Calculated properties

1. non-crystalline SiO2 with 4.1 surface OH groups per square nanometer, HfCl4 adsorbed, slab cell with a surface area of 1.45 nm²: transition-state theory on r2SCAN+rVV10 (remark: not checked against measurements; one patch of a glass that a learned potential made; the slab has a lower form) Arrhenius activation energy of molecular desorption (250 °C) 1.21 eV, log10 of the prefactor of molecular desorption in s⁻¹ (250 °C) 17.4, log10 of the rate constant of molecular desorption in s⁻¹ (150 °C) 3.0, log10 of the rate constant of molecular desorption in s⁻¹ (250 °C) 5.7, log10 of the rate constant of molecular desorption in s⁻¹ (350 °C) 7.6, log10 of the rate constant of molecular desorption in s⁻¹ (450 °C) 8.9